Formula & Space group & Case & Theory & Remark & Result \\
\hline
hafnium oxide & Pca21 & Sr–H complex (Sr(Hf)–H(i)), charge -1, C1 symmetry, local vibrational mode: the 3rd highest of 3, a bend or wag of H across its bond to O & RPBE at r2SCAN's lattice & the structure may be metastable in r2SCAN; may lie within the host's longitudinal optical band & harmonic wavenumber 802 cm-1 \\
α-cristobalite SiO2(101) with 4.9 single silanols per nm² & - & reaction O-H* + SiMe2Cl2 → O-SiMe2Cl* + HCl (first ligand exchange), 1.63 nm² cell & HSE06-D3(BJ)//r2SCAN+rVV10 & - & computed gap of the thin slab with its surface states (before the step) 7.75 eV; highest occupied level of the slab (before the step, relative to vacuum) -9.20 eV; lowest unoccupied level of the slab (before the step, relative to vacuum) -1.44 eV; computed gap of the thin slab with its surface states (at the transition state) 6.55 eV; computed gap of the thin slab with its surface states (after the step, with any gaseous product gone) 7.15 eV; highest occupied level of the slab (after the step, with any gaseous product gone, relative to vacuum) -8.29 eV \\